Calculated properties

calcite-type magnesium carbonate, H_O defect, substitution level 1/18 by vdW-DF-cx → net spin moment of the cell 1 μB, largest spin moment on one atom 0.485 μB
tetragonal Ga2S2Te (space group I4_1md), V_Ga^× defect, 30 atoms per supercell by PBE+D3(BJ) → net spin moment of the cell 0.930 μB, largest spin moment on one atom 0.181 μB
trigonal CrMoS2Se2 (space group P3m1), V_Se^× defect (next to 3 Cr), 24 atoms per supercell by LAK (remark: doubtful) → net spin moment of the cell 10 μB
CsI (space group Fm-3m), neutral Cs vacancy, 32-atom cell by PBE → net spin moment of the cell 0.933 μB, largest spin moment on one atom 0.138 μB
tetragonal ordered Ge0.5Si0.5S2 (space group I-4), As_S defect, substitution level 1/20 by PBEsol → net spin moment of the cell 1 μB, largest spin moment on one atom 0.283 μB
rhombohedral ordered Cs0.75Rb0.25Br0.5I0.5 (space group R-3m), S_I defect, substitution level 1/8 by PBEsol → net spin moment of the cell 1 μB
rhombohedral Al2Zn3S6 (space group R3), In_Zn defect, substitution level 1/9 by PBEsol (remark: doubtful: the moment doesn't fit the electron count, so bands are partly filled on this k-mesh) → net spin moment of the cell 0.875 μB, largest spin moment on one atom 0.229 μB
orthorhombic ordered Sc0.75Al0.25N (space group Cmmm), V_Al^× defect, 32 atoms per supercell by LDA (remark: doubtful) → net spin moment of the cell 0.253 μB, largest spin moment on one atom 0.028 μB
HfZrS3Se (space group P3m1), As substituting for S (site 1 of 3), 1 in 12 by PBE (remark: doubtful) → net spin moment of the cell 0.000 μB, largest spin moment on one atom 0.000 μB
trigonal ordered Cd0.5Zn0.5Te (space group P3m1), Al_Zn defect, substitution level 1/9 by HSE06 → net spin moment of the cell 0.999 μB, largest spin moment on one atom 0.062 μB
orthorhombic AlGaZnO4 (space group Imma), Li_Zn defect, substitution level 1/4 by LDA → net spin moment of the cell 0.976 μB, largest spin moment on one atom 0.106 μB
delafossite copper aluminum oxide (space group R-3m), Zn_Al defect, doped at 1 in 7, biaxially strained by +0.8% in the (0001) plane by PBEsol (remark: doubtful) → net spin moment of the cell 1 μB